Calculated properties

1. bixbyite Y₂O₃, Ge–vacancy pair moving on the Y sublattice, path: the lowest for long-range travel, charge -2: DFT-PBEsol (remark: not checked against measurements) Em 2.48 eV
2. amorphous In-Zn mixed oxide with a molar In-to-Zn ratio of 1:3, O atom (bonded to 4 Zn at 1.94 to 2.22 Å), non-defective cell, melt-quench realization 4: r2SCAN with semicore states (remark: such values missed their lab check; a learned potential made the glass) ¹⁷O quadrupole coupling constant (C_Q) 2.69 MHz